{"compound": "VMgRbBr₆", "space_group": "C2, No. 5", "method": "r2SCAN+U+rVV10", "energy above the convex hull [meV/atom]": 39, "mass density [g cm⁻³]": 3.59}
{"compound": "IrRhFeSc", "space_group": "F4̄3m, No. 216", "method": "r2SCAN", "imaginary part of the interband dielectric function at 0.5 eV": 66, "imaginary part of the interband dielectric function at 0.75 eV": 44, "imaginary part of the interband dielectric function at 1 eV": 33, "imaginary part of the interband dielectric function at 1.25 eV": 35, "imaginary part of the interband dielectric function at 1.5 eV": 34, "imaginary part of the interband dielectric function at 2 eV": 23}
{"compound": "Nb2Mn3Rh", "space_group": "P63/mmc", "method": "r2SCAN", "K_0 [GPa]": 150}
{"compound": "YFrPo₂", "space_group": "P6₃/mmc, No. 194", "method": "r2SCAN+rVV10", "splitting of the top two valence bands [eV]": 0.00}
{"compound": "Y₆Se₅", "space_group": "C2/m, No. 12", "method": "r2SCAN+rVV10", "44 component of the elastic stiffness tensor in Voigt notation [GPa]": 47.2, "55 component of the elastic stiffness tensor in Voigt notation [GPa]": 55.3, "66 component of the elastic stiffness tensor in Voigt notation [GPa]": 34.8, "15 component of the elastic stiffness tensor in Voigt notation [GPa]": -22.8, "25 component of the elastic stiffness tensor in Voigt notation [GPa]": 20.2, "35 component of the elastic stiffness tensor in Voigt notation [GPa]": -0.6}
{"compound": "Au₈Nb", "space_group": "I4/mmm, No. 139", "method": "r2SCAN", "number of 4d electrons per niobium atom in filled states": 4.3, "centre of gravity of the occupied Nb 4d states with respect to the Fermi energy [eV]": -2.82, "number of 5d electrons per gold atom in filled states": 9.7, "centre of gravity of the occupied Au 5d states with respect to the Fermi energy [eV]": -4.51}
{"compound": "PtScY", "space_group": "P6̄2m, No. 189", "method": "r2SCAN", "E_form [eV atom⁻¹]": -1.03}
{"compound": "BaPdZn3", "space_group": "Pm-3m", "method": "r2SCAN", "E_form [eV atom⁻¹]": -0.35}
{"compound": "Al₂Ta₃TiC₂", "space_group": "P3m1, No. 156", "method": "r2SCAN", "average net Bader charge per Ti atom [e]": 1.43, "average net Bader charge per Ta atom [e]": 1.04, "average net Bader charge per Al atom [e]": -0.28, "average net Bader charge per C atom [e]": -1.99}
{"compound": "aluminum tribromide (AlBr₃)", "space_group": "P2₁/c, No. 14", "experiment": "formation enthalpy = -527 kJ/mol (298 K)", "method": "r2SCAN+rVV10", "E_form [eV atom⁻¹]": -1.22}
{"compound": "VIn₃Mg₂S₈", "space_group": "R3̄m, No. 166", "method": "r2SCAN", "B/G": 2.66, "longitudinal wave velocity [km s⁻¹]": 5.43, "transverse speed of sound [km s⁻¹]": 2.72, "v_m [km s⁻¹]": 3.05, "Debye temperature (Θ_D) [K]": 325, "κ_L,min [W/m-K]": 0.78}
{"compound": "Mg2B", "space_group": "R-3m", "method": "r2SCAN", "unscreened Drude plasma energy [eV]": 5.98, "lowest principal unscreened plasma frequency [eV]": 5.23, "lowest plasmon energy ħω_pl [eV]": 5.19, "LSPR quality factor −ε′/ε″ (λ = 633 nm)": 1.0, "solar absorptance of an opaque sample [%]": 18, "fraction of daylight transmitted by a 10-nm-thick film [%]": 22}
{"compound": "Sn₃CuPt₁₂", "space_group": "P4/mmm, No. 123", "method": "r2SCAN", "ρλ product along the least favorable axis [×10⁻¹⁶ Ω m²]": 43.0}
{"compound": "La3Pt7Ga4", "space_group": "C2/m", "method": "r2SCAN", "number of 4s electrons per gallium atom in filled states": 1.2, "centre of gravity of the occupied Ga 4s states with respect to the Fermi energy [eV]": -6.82, "number of 4p electrons per gallium atom in filled states": 2.1, "centre of gravity of the occupied Ga 4p states with respect to the Fermi energy [eV]": -3.49}
{"compound": "Mn₂TaB₄", "space_group": "Immm, No. 71", "method": "r2SCAN", "remark": "metallic, and in good metals electrons carry most of the heat", "electronic contribution to the thermal conductivity (WF law, PBEsol, 300 K) [W/m-K]": 61, "B/G": 1.21, "longitudinal wave velocity [km s⁻¹]": 7.83, "transverse speed of sound [km s⁻¹]": 4.91, "v_m [km s⁻¹]": 5.41, "Debye temperature (Θ_D) [K]": 779, "κ_L,min [W/m-K]": 2.3}
{"compound": "Ga₄PdRhY₂", "space_group": "Amm2, No. 38", "method": "r2SCAN", "hyperbolic bandwidth [eV]": 0.00, "avg. Im ε_inter for λ from 800 to 2500 nm": 26}